Task: estimate the RPBE + harmonic transition-state theory on rescaled r2SCAN geometries and vibrations result for migration of the Cl interstitial in tetragonal Nb4N3 (I4/mmm) (on the way Cl takes a site of N and pushes that atom out, in the slowest direction, within the (001) plane) (remark: not checked against measurements; the small cell strains the saddle, raising its energy; a lower path may have been missed; most of the impurity would be trapped at vacancies, so a measured diffusivity would be lower).
Answer: base-10 logarithm of the diffusivity D (m²/s) at 100 °C -55.5, base-10 logarithm of the diffusivity D (m²/s) at 400 °C -33.4, base-10 logarithm of the diffusivity D (m²/s) at 800 °C -23.1, activation energy for diffusion from the Arrhenius slope at 400 °C 3.68 eV and log10 of the diffusion pre-exponential factor D_0 (m²/s) at 400 °C -5.8

Q: What does r2SCAN + harmonic transition-state theory give for P migration by the interstitial mechanism in Ni2Al3 (P-3m1) (at rest P takes a site of Al and pushes that atom out, in the fastest direction, within the (001) plane) (remark: not checked against measurements; one saddle of the network is mostly a move of host atoms, with an assumed prefactor; most of the impurity would be trapped at vacancies, so a measured diffusivity would be lower)?
A: The base-10 logarithm of the diffusivity D (m²/s) at 100 °C is -19.6, the base-10 logarithm of the diffusivity D (m²/s) at 400 °C is -13.7, the base-10 logarithm of the diffusivity D (m²/s) at 800 °C is -11.1, the activation energy for diffusion from the Arrhenius slope at 400 °C is 0.96 eV and the log10 of the diffusion pre-exponential factor D_0 (m²/s) at 400 °C is -6.5.

Q: What does RPBE + harmonic transition-state theory on rescaled r2SCAN geometries and vibrations give for migration of the B interstitial in tetragonal TiAlN2 (I41/amd) (on the way B takes a site of N and pushes that atom out, in the fastest direction, within the (001) plane) (remark: not checked against measurements; most of the impurity would be trapped at vacancies, so a measured diffusivity would be lower)?
A: The base-10 logarithm of the diffusivity D (m²/s) at 100 °C is -18.0, the base-10 logarithm of the diffusivity D (m²/s) at 400 °C is -13.0, the base-10 logarithm of the diffusivity D (m²/s) at 800 °C is -10.4, the activation energy for diffusion from the Arrhenius slope at 400 °C is 0.85 eV and the log10 of the diffusion pre-exponential factor D_0 (m²/s) at 400 °C is -6.6.

Task: estimate the r2SCAN + harmonic transition-state theory result for an added bromine atom in amorphous Ta2N (mean over cells, no tunneling) (remark: not checked against measurements; a cell of the glass isn't fully settled; the settled glass's own saddles weren't calculated, which makes the barrier unsure; a most stable site has a host atom moved to another place, and a lower one may have been missed; mostly host atoms move at a saddle, so the prefactor is poor; an unconverged hop may be higher; a site's energy may be too low, if the glass itself settled; for H in metallic glasses such barriers are mostly above the measured ones; a learned potential made the glass; may be off by several orders of magnitude).
Answer: lg(D/(m²·s⁻¹)) at 25 °C -79.8, lg(D/(m²·s⁻¹)) at 100 °C -65.2 and lg(D/(m²·s⁻¹)) at 400 °C -39.3

Task: estimate the RPBE + harmonic transition-state theory on rescaled r2SCAN geometries and vibrations result for Cl migration by the interstitial mechanism in Ti2CN (I41/amd) (at rest Cl takes a site of C and pushes that atom out, in the fastest direction, along [001]) (remark: not checked against measurements; the lowest interstitial has a host atom off its site, which may take a high barrier to reach; in the undisturbed crystal it would dissolve less, bind to vacancies much more strongly and perhaps move faster; the small cell strains the interstitial, raising its energy; the small cell strains the saddle, raising its energy; a lower path may have been missed; most of the impurity would be trapped at vacancies, so a measured diffusivity would be lower; reaching this path from the most stable site may cost more).
Answer: base-10 logarithm of the diffusivity D (m²/s) at 100 °C -63.3, base-10 logarithm of the diffusivity D (m²/s) at 400 °C -38.3, base-10 logarithm of the diffusivity D (m²/s) at 800 °C -26.8, activation energy for diffusion from the Arrhenius slope at 400 °C 4.15 eV and log10 of the diffusion pre-exponential factor D_0 (m²/s) at 400 °C -7.3

Task: estimate the r2SCAN + harmonic transition-state theory result for S migration by the interstitial mechanism in Mo2C (Pbcn) (at rest S takes a site of C and pushes that atom out, in the fastest direction, along [001]) (remark: not checked against measurements; the lowest interstitial has a host atom off its site, which may take a high barrier to reach; in the undisturbed crystal it would dissolve less, bind to vacancies more strongly and perhaps move faster; one saddle of the network is mostly a move of host atoms, with an assumed prefactor; most of the impurity would be trapped at vacancies, so a measured diffusivity would be lower; reaching this path from the most stable site may cost more).
Answer: base-10 logarithm of the diffusivity D (m²/s) at 100 °C -22.6, base-10 logarithm of the diffusivity D (m²/s) at 400 °C -15.5, base-10 logarithm of the diffusivity D (m²/s) at 800 °C -12.3, activation energy for diffusion from the Arrhenius slope at 400 °C 1.16 eV and log10 of the diffusion pre-exponential factor D_0 (m²/s) at 400 °C -6.9

Task: estimate the PBEsol + harmonic transition-state theory on rescaled r2SCAN geometries and vibrations result for migration of the Ar interstitial in hexagonal WC (P-6m2) (at rest Ar takes a site of C and pushes that atom out, in the slowest direction, nearly isotropic) (remark: not checked against measurements; the small cell strains the interstitial, raising its energy; the small cell strains the saddle, raising its energy; most of the impurity would be trapped at vacancies, so a measured diffusivity would be lower).
Answer: base-10 logarithm of the diffusivity D (m²/s) at 100 °C -48.5, base-10 logarithm of the diffusivity D (m²/s) at 400 °C -29.8, base-10 logarithm of the diffusivity D (m²/s) at 800 °C -21.1, activation energy for diffusion from the Arrhenius slope at 400 °C 3.11 eV and log10 of the diffusion pre-exponential factor D_0 (m²/s) at 400 °C -6.5

Task: estimate the r2SCAN+rVV10 + harmonic transition-state theory on rescaled r2SCAN geometries and vibrations result for migration of the F interstitial in trigonal Ta2C (P-3m1) (in the fastest direction, within the (001) plane) (remark: not checked against measurements; one saddle of the network is mostly a move of host atoms, with an assumed prefactor).
Answer: base-10 logarithm of the diffusivity D (m²/s) at 100 °C -30.6, base-10 logarithm of the diffusivity D (m²/s) at 400 °C -19.7, base-10 logarithm of the diffusivity D (m²/s) at 800 °C -14.7, activation energy for diffusion from the Arrhenius slope at 400 °C 1.81 eV and log10 of the diffusion pre-exponential factor D_0 (m²/s) at 400 °C -6.2

Task: estimate the r2SCAN+rVV10 + harmonic transition-state theory on rescaled r2SCAN geometries and vibrations result for migration of the P interstitial in orthorhombic TiSi2 (Fddd) (at rest P takes a site of Si and pushes that atom out, with a the shortest axis and c the longest, in the fastest direction, along [100]) (remark: not checked against measurements; the lowest interstitial has a host atom off its site, which may take a high barrier to reach; in the undisturbed crystal it would dissolve less, bind to vacancies more strongly and perhaps move faster; one saddle of the network is mostly a move of host atoms, with an assumed prefactor; an unconverged hop may be higher; most of the impurity would be trapped at vacancies, so a measured diffusivity would be lower).
Answer: base-10 logarithm of the diffusivity D (m²/s) at 100 °C -13.8, base-10 logarithm of the diffusivity D (m²/s) at 400 °C -11.3, base-10 logarithm of the diffusivity D (m²/s) at 800 °C -10.3 and activation energy for diffusion from the Arrhenius slope at 400 °C 0.39 eV

Q: What does PBEsol + harmonic transition-state theory on rescaled r2SCAN geometries and vibrations give for C migration by the interstitial mechanism in Mo3Si (Pm-3n) (remark: not checked against measurements; most of the impurity would be trapped at vacancies, so a measured diffusivity would be lower)?
A: The base-10 logarithm of the diffusivity D (m²/s) at 100 °C is -10.2, the base-10 logarithm of the diffusivity D (m²/s) at 400 °C is -8.7, the base-10 logarithm of the diffusivity D (m²/s) at 800 °C is -7.9, the activation energy for diffusion from the Arrhenius slope at 400 °C is 0.26 eV and the log10 of the diffusion pre-exponential factor D_0 (m²/s) at 400 °C is -6.7.